First-principles data

Q: What does r²SCAN give for trigonal Ga2AlN2P in P3m1?
A: The a is 3.362 Å, the c-axis lattice parameter is 8.458 Å, the crystallographic density Dx is 4.520 g/cm³ and the avg. NN distance rNN is 2.018 Å.

Task: estimate the HSE result for tetragonal Ti2SiGeO8 in I-4m2 (at the lattice parameters of Zr2SiGeO8).
Answer: calculated minimum direct energy gap 3.806 eV, reciprocal of the direction-averaged inverse hole effective mass 2.559 m0 and median optical transition energy E_med 6.971 eV

Q: What does HSE06+D3 give for orthorhombic CIN in Pmmn (under an applied pressure of 1.5 GPa)?
A: The a is 4.115 Å, the b is 5.989 Å, the c-axis lattice parameter is 5.830 Å, the crystallographic density Dx is 3.536 g/cm³, the avg. NN distance rNN is 1.436 Å and the average distance from the I site to its first coordination shell is 1.994 Å.

Q: What does DFT-LDA give for Ir3Co2 in I4/mmm?
A: The net magnetic moment μ is 0.40 μB/atom.

Task: estimate the HSE result for orthorhombic Al3N2As in Cmc2_1 (+2.25% isotropic strain within the (001) plane).
Answer: calculated VBM–CBM gap 2.44 eV

Task: estimate the PBEsol+DMFT result for tetragonal Ti4CrCN4 in I4mm.
Answer: calculated VBM–CBM gap 0.00 eV

Q: What does r²SCAN give for rhombohedral Ca2SnBiO6 in R3?
A: The ΔEf is -2.22 eV/atom.

Q: What does MACE-MPA-0 (machine-learned potential) give for orthorhombic Cu3Co5 in Pmm2 (remark: without LO-TO splitting)?
A: The ω_max(Γ) is 258 cm^-1.

Task: estimate the SevenNet-l3i5 (machine-learned potential) result for Mo2FeB2 in P4/mbm (+2.4% biaxial strain in the (110) plane, other dimensions held).
Answer: ΔE vs. the undeformed cell 25.73 meV per atom and average in-plane normal stress (+ tensile, − compressive) 15.28 GPa

Task: estimate the HSE06+D3 result for triclinic C12H10Cl2HgN2O4 in P-1 (under an applied pressure of 2 GPa) (remark: doubtful).
Answer: reciprocal of the direction-averaged inverse hole effective mass 1.834 m0

Q: What does GGA-PBEsol give for rhombohedral KGdTe2 in R-3m (uniaxial strain ε = +1% along [1-100])?
A: The calculated VBM–CBM gap is 0.69 eV.

Q: What does PET-OMat-S (machine-learned potential) give for orthorhombic Cr2AuN in Pmmn (remark: not the ground state)?
A: The lowest optical-branch frequency at the BZ center (negative for an imaginary mode) is 76.24 cm^-1.

Task: estimate the HSE result for triclinic Fe3Co6Ni2Pd4 in P1 (remark: doubtful: it includes the strain energy of another functional's geometry).
Answer: ΔEf -0.12 eV/atom

Task: estimate the GGA-PBEsol result for orthorhombic In2GaAlN4 in Amm2 (uniaxial strain ε = +0.5% along [100]).
Answer: calculated minimum direct energy gap 0.687 eV

Q: What does GGA-PBEsol give for tetragonal Nb3WFe2 in P4/mmm?
A: The crystallographic density Dx is 10.68 g/cm³, the avg. NN distance rNN is 2.671 Å, the a is 3.120 Å, the c-axis lattice parameter is 9.168 Å and the mean distance d_avg of the 14 nearest atoms from the Nb site is 2.862 Å.

Q: What does rMS-RPBEl give for In6P4AsSb in P3m1 (-1% biaxial strain in the (0001) plane)?
A: The ΔE vs. the undeformed cell is 2.288 meV per atom and the average in-plane normal stress (+ tensile, − compressive) is -1.204 GPa.

Task: estimate the r²SCAN result for monoclinic Y6SiGe5 in C2.
Answer: crystallographic density Dx 5.679 g/cm³, avg. NN distance rNN 2.799 Å, a 8.958 Å, b 10.69 Å, c-axis lattice parameter 5.817 Å and interaxial angle β in the conventional cell 104.0 °

Q: What does vdW-DF-cx give for tetragonal LaMo2Si2C in P4/mmm?
A: The near-Fermi-level density of states (DOS, window half-width ≈ 0.2 eV) is 0.502 states/eV per atom.

Q: What does GGA-PBEsol give for rhombohedral barium hexafluoronickelate(IV) in R-3m (+4.5% isotropic strain within the (0001) plane) (remark: doubtful)?
A: The electron effective mass is 2.22 m0.

Q: What does WC give for FeNiAs in P-62m (spins 120° order)?
A: The near-Fermi-level density of states (DOS, window half-width ≈ 0.2 eV) is 0.743 states/eV per atom and the largest atomic spin magnetic moment is 2.407 Bohr magnetons.

Task: estimate the GGA-PBEsol result for orthorhombic Ti6CrSb2 in Amm2 (under an applied pressure of 9 GPa).
Answer: a 3.280 Å, b 12.37 Å, c-axis lattice parameter 7.141 Å, crystallographic density Dx 6.678 g/cm³, avg. NN distance rNN 2.592 Å and minimum distance from Cr to its nearest neighbors 2.388 Å

Task: estimate the GGA-PBEsol result for rhombohedral Cr2GaN in R3m (magnetic ordering: ferromagnetic).
Answer: net magnetic moment μ 0.15 μB/atom

Task: estimate the GGA-PBEsol result for LaCo6As2 in P4/mmm.
Answer: calculated VBM–CBM gap 0.00 eV

Task: estimate the HSE result for rhombohedral CdIn4P4S in R3m (+2% biaxial (0001) strain at constant perpendicular cell length).
Answer: calculated VBM–CBM gap 1.16 eV